Calculated properties

[PBE0-D3(BJ)/SMD//B3LYP-D4] reaction NH₃ + Si(OH)(NHSiH₃)₃ → SiH₃(NH₂) + Si(OH)(NH₂)(NHSiH₃)₂ in aqueous solution, 1 mol dm⁻³ in pure water, undissociated forms, no explicit solvent (remark: checked against only a few measurements): ΔG_rxn at 25 °C = 13.5 kJ/mol